Calculated properties

[DFT-PBEsol] Li6Ba4TaNbN8 [C2, monoclinic]: enthalpy of formation = -0.95 eV/atom
[WC] KNaLi2Ti2Cr2Se8 [C2/m, monoclinic] (remark: doubtful): calculated bandgap = 0.00 eV
[DFT (r2SCAN)] Ag8In2Sn [C2/m]: volume = 18.7 Å3/atom
[HSE06+BSE] Mo2SSe2Te [C2/m, monoclinic], 2D sheet, 1 layer thick: binding energy of the first direct exciton = 0.499 eV, photon energy of the first optically allowed exciton resonance = 1.567 eV
[hybrid DFT (HSE06)] Ba4As2S [Fd-3m, cubic]: orientationally averaged effective hole mass (harmonic average) = 1.545 mₑ
[DFT (r2SCAN)] Mn2FeC6N6 [P-31m], neutral N vacancy, 30-atom cell: calculated maximum gap around the Fermi energy = 1.498 eV, calculated occupied-unoccupied gap = 1.498 eV
[DFT (r2SCAN)] Rb2NaAs [P6_3/mmc, hexagonal], tin atom occupying an arsenic lattice site (SnAs), sublattice concentration 1/8: substitution energy = 1.66 eV
[DFT-PBEsol] Zr3RuRh2 [P4/mmm], Pd substituting for Ru, 1 in 4: N(E) within ~0.4 eV of EF = 0.847 states/eV per atom